HSE06 on r²SCAN geometries predicts that an H atom (of a hydroxyl; nearest O at 1.007 and 1.57 Å; its O has Zn at 1.99 Å (which has 4 O), Zn at 2.04 Å (6 O), In at 2.15 Å (6 O)) at interstitial H (charge +1; as a hydroxyl; nearest metals Zn at 2.3 Å, Zn at 2.3 Å, Zn at 2.6 Å, Zn at 2.6 Å and In at 2.8 Å) in amorphous InGaZnO<sub>4</sub> (remark: such values missed their lab check, which had only other elements; a learned potential made the glass) has a quadrupole coupling C_Q of ²H of 0.176 MHz and a field-gradient asymmetry η of 0.03. HSE06 on r²SCAN geometries predicts that an H atom (neighbours Zn at 1.71 Å (which has 3 O), Zn at 1.74 Å (4 O), In at 2.35 Å (3 O); nearest O at 2.82 and 2.83 Å) at an O vacancy holding one H (charge -1; as H on metal; the missing O was bonded to 1 In and 3 Zn; nearest metals Zn at 1.8 Å, Zn at 2.1 Å, In at 2.2 Å, Zn at 2.4 Å and Zn at 3.3 Å) in a-InZnO (In:Zn = 1:1) (remark: such values missed their lab check, which had only other elements; a learned potential made the glass; it may ionize in a larger cell; metals trap two of the electrons, and in HSE06 such forms are almost never as stable as charge +1) has a quadrupole coupling C_Q of ²H of 0.046 MHz and a field-gradient asymmetry η of 0.77. LAK on r²SCAN geometries gives an H atom (neighbours Zn at 1.75 Å (which has 3 O), In at 1.90 Å (5 O); nearest O at 2.61 and 2.67 Å) at an O vacancy holding two H (charge 0; as two H on metals; the missing O was bonded to 2 In, 1 Ga and 1 Zn; nearest metals Ga at 2.0 Å, In at 2.4 Å, Zn at 2.4 Å, In at 2.5 Å and In at 3.2 Å) in amorphous multicomponent oxide with In, Ga and Zn cations in a mole ratio of 4:1:1 (remark: such values missed their lab check, which had only other elements; a learned potential made the glass) a quadrupole coupling C_Q of ²H of 0.067 MHz and a field-gradient asymmetry η of 0.07. LAK on r²SCAN geometries gives an H atom (of a hydroxyl; nearest O at 1.033 and 1.43 Å; its O has Zn at 1.98 Å (which has 3 O), Zn at 2.05 Å (5 O), Ga at 2.26 Å (4 O)) at interstitial H (charge -1; as a hydroxyl; nearest metals Zn at 2.3 Å, Zn at 2.4 Å, Ga at 2.6 Å, Ga at 2.6 Å and Ga at 2.9 Å) in a-GaZnO (Ga:Zn = 1:2) (remark: such values missed their lab check, which had only other elements; a learned potential made the glass; metals trap two of the electrons, and in HSE06 such forms are almost never as stable as charge +1) a quadrupole coupling C_Q of ²H of 0.125 MHz and a field-gradient asymmetry η of 0.06. LAK on r²SCAN geometries gives an H atom (of a hydroxyl; nearest O at 0.992 and 1.80 Å; its O has In at 2.19 Å (which has 6 O), In at 2.29 Å (6 O), In at 2.33 Å (6 O)) at interstitial H (charge +1; as a hydroxyl; nearest metals In at 2.7 Å, In at 2.8 Å, In at 2.8 Å, In at 3.0 Å and In at 3.0 Å) in a-InGaO (In:Ga = 3:1) (remark: such values missed their lab check, which had only other elements; a learned potential made the glass; includes a lasting rearrangement of the glass) a quadrupole coupling C_Q of ²H of 0.212 MHz and a field-gradient asymmetry η of 0.01. r2SCAN meta-GGA gives an H atom (neighbours Zn at 1.71 Å (which has 3 O), In at 1.91 Å (5 O); nearest O at 2.65 and 2.67 Å) at interstitial H (charge -1; as H on metal; nearest metals Zn at 1.7 Å, In at 1.9 Å, Zn at 3.2 Å, Ga at 3.3 Å and Ga at 3.3 Å) in amorphous In-Ga-Zn oxide (In:Ga:Zn = 1:1:2) (remark: such values missed their lab check, which had only other elements; a learned potential made the glass; usually not the lowest form at this charge) a quadrupole coupling C_Q of ²H of 0.074 MHz and a field-gradient asymmetry η of 0.05. HSE06 on r²SCAN geometries predicts that an H atom (of a hydroxyl; nearest O at 0.974 and 2.10 Å; its O has In at 2.18 Å (which has 6 O), In at 2.35 Å (6 O), In at 2.36 Å (6 O)) at interstitial H (charge +1; as a hydroxyl; nearest metals In at 2.7 Å, In at 2.8 Å, In at 2.9 Å, In at 2.9 Å and In at 3.0 Å) in amorphous multicomponent oxide with In, Ga and Zn cations in a mole ratio of 2:3:1 (remark: such values missed their lab check, which had only other elements; a learned potential made the glass) has a quadrupole coupling C_Q of ²H of 0.274 MHz and a field-gradient asymmetry η of 0.07. LAK on r²SCAN geometries predicts that an H atom (of a hydroxyl; nearest O at 0.972 and 2.05 Å; its O has In at 2.20 Å (which has 5 O), In at 2.26 Å (5 O), In at 2.36 Å (4 O)) at an O vacancy holding two H (charge +2; as one H on metal and a hydroxyl; the missing O was bonded to 2 In and 2 Zn; nearest metals In at 2.0 Å, Zn at 2.2 Å, In at 2.4 Å, Zn at 2.7 Å and Zn at 3.1 Å) in amorphous multicomponent oxide with In, Ga and Zn cations in a mole ratio of 3:1:1 (remark: such values missed their lab check, which had only other elements; a learned potential made the glass) has a quadrupole coupling C_Q of ²H of 0.276 MHz and a field-gradient asymmetry η of 0.03. LAK on r²SCAN geometries gives an H atom (of a hydroxyl; nearest O at 0.986 and 1.88 Å; its O has Zn at 2.05 Å (which has 4 O), In at 2.21 Å (5 O), Zn at 2.21 Å (5 O)) at interstitial H (charge -1; as a hydroxyl; nearest metals Zn at 2.5 Å, In at 2.7 Å, In at 2.8 Å, Ga at 2.9 Å and Zn at 2.9 Å) in amorphous multicomponent oxide with In, Ga and Zn cations in a mole ratio of 2:2:1 (remark: such values missed their lab check, which had only other elements; a learned potential made the glass; it may ionize in a larger cell; metals trap two of the electrons, and in HSE06 such forms are almost never as stable as charge +1; includes a lasting rearrangement of the glass) a quadrupole coupling C_Q of ²H of 0.234 MHz and a field-gradient asymmetry η of 0.05. r2SCAN meta-GGA gives an H atom (of a hydroxyl; nearest O at 0.983 and 1.78 Å; its O has Ga at 1.83 Å (which has 4 O), Ga at 2.07 Å (5 O)) at interstitial H (charge +1; as a hydroxyl; nearest metals Ga at 2.3 Å, Ga at 2.6 Å, Ga at 2.6 Å, Ga at 2.7 Å and Ga at 2.9 Å) in amorphous In-Ga oxide (In:Ga = 1:5) (remark: such values missed their lab check, which had only other elements; a learned potential made the glass) a quadrupole coupling C_Q of ²H of 0.233 MHz and a field-gradient asymmetry η of 0.12. LAK on r²SCAN geometries gives an H atom (of a hydroxyl; nearest O at 0.974 and 2.06 Å; its O has Ga at 1.88 Å (which has 4 O), Ga at 1.99 Å (5 O)) at an O vacancy holding two H (charge +2; as one H on metal and a hydroxyl; the missing O was bonded to 3 Ga; nearest metals Ga at 1.8 Å, Ga at 1.9 Å, Ga at 2.2 Å, Ga at 3.4 Å and Ga at 3.7 Å) in amorphous Ga-Zn oxide (Ga:Zn = 5:1) (remark: such values missed their lab check, which had only other elements; a learned potential made the glass) a quadrupole coupling C_Q of ²H of 0.267 MHz and a field-gradient asymmetry η of 0.06. r2SCAN meta-GGA predicts that an H atom (neighbours Ga at 1.60 Å (which has 3 O), In at 2.21 Å (4 O); nearest O at 2.82 and 2.87 Å) at an O vacancy holding one H (charge +1; as H on metal; the missing O was bonded to 1 In, 1 Ga and 1 Zn; nearest metals Ga at 1.8 Å, In at 2.3 Å, Zn at 2.6 Å, Ga at 3.3 Å and Zn at 3.5 Å) in amorphous multicomponent oxide with In, Ga and Zn cations in a mole ratio of 2:1:1 (remark: such values missed their lab check, which had only other elements; a learned potential made the glass) has a quadrupole coupling C_Q of ²H of 0.068 MHz and a field-gradient asymmetry η of 0.22. r2SCAN meta-GGA predicts that an H atom (neighbours In at 1.98 Å (which has 5 O), In at 2.18 Å (5 O); nearest O at 2.75 and 2.85 Å) at an O vacancy holding one H (charge +1; as H on metal; the missing O was bonded to 3 In; nearest metals In at 2.0 Å, In at 2.2 Å, In at 2.5 Å, In at 3.2 Å and In at 3.7 Å) in amorphous In<sub>2</sub>O<sub>3</sub> (remark: such values missed their lab check, which had only other elements; a learned potential made the glass) has a quadrupole coupling C_Q of ²H of 0.026 MHz and a field-gradient asymmetry η of 0.85. HSE06 on r²SCAN geometries gives an H atom (of a hydroxyl; nearest O at 0.970 and 2.25 Å; its O has Ga at 1.94 Å (which has 4 O), In at 2.15 Å (5 O)) at interstitial H (charge -1; as a hydroxyl; nearest metals Ga at 2.4 Å, In at 2.6 Å, Ga at 2.9 Å, Ga at 3.0 Å and Ga at 3.1 Å) in a-InGaO (In:Ga = 1:1) (remark: such values missed their lab check, which had only other elements; a learned potential made the glass; metals trap two of the electrons, and in HSE06 such forms are almost never as stable as charge +1; includes a lasting rearrangement of the glass) a quadrupole coupling C_Q of ²H of 0.286 MHz and a field-gradient asymmetry η of 0.04. HSE06 on r²SCAN geometries gives an H atom (neighbours In at 1.88 Å (which has 5 O), In at 2.06 Å (6 O); nearest O at 2.44 and 2.46 Å) at interstitial H (charge -1; as H on metal; nearest metals In at 1.9 Å, In at 2.1 Å, Ga at 2.2 Å, Zn at 3.0 Å and Zn at 3.1 Å) in amorphous multicomponent oxide with In, Ga and Zn cations in a mole ratio of 5:1:3 (remark: such values missed their lab check, which had only other elements; a learned potential made the glass; usually not the lowest form at this charge) a quadrupole coupling C_Q of ²H of 0.031 MHz and a field-gradient asymmetry η of 0.50. HSE06 on r²SCAN geometries gives an H atom (neighbours In at 1.80 Å (which has 4 O), Zn at 1.80 Å (4 O); nearest O at 2.48 and 2.55 Å) at interstitial H (charge -1; as H on metal; nearest metals In at 1.8 Å, Zn at 1.8 Å, In at 3.0 Å, Zn at 3.1 Å and Zn at 3.2 Å) in amorphous multicomponent oxide with In, Ga and Zn cations in a mole ratio of 2:1:2 (remark: such values missed their lab check, which had only other elements; a learned potential made the glass; usually not the lowest form at this charge) a quadrupole coupling C_Q of ²H of 0.042 MHz and a field-gradient asymmetry η of 0.82.